Crystal	Case	Method	Remark	Electric quadrupole coupling constant C_Q of the O-17 nucleus [MHz]
amorphous InGaZnO4 generated with a cooling rate of 3 K/ps	O atom (bonded to 2 In and 1 Ga; 3.81 Å from the defect) at an O vacancy holding two H (charge 0; as two H on metals; the missing O was bonded to 2 In, 1 Ga and 1 Zn; nearest metals Ga at 1.7 Å, Zn at 2.0 Å, In at 2.2 Å, In at 2.6 Å and Zn at 3.3 Å)	HSE06 on r2SCAN geometries	such values missed their lab check; a learned potential made the glass	5.91